{"compound": "wurtzite-stannite Cu₂CdGeS₄", "space_group": "Pmn2₁, no. 31", "method": "r2SCANh", "static relative permittivity": 9}